Task: estimate the PBEsol result for a 2D form of moly disulfide (MoS2).
Answer: mean NN distance 2.410 Å, thickness d from the bottommost to the topmost atom 3.208 Å, unit cell dimension a 3.115 Å and ⟨d⟩ from the Mo site to its 6 NNs 2.410 Å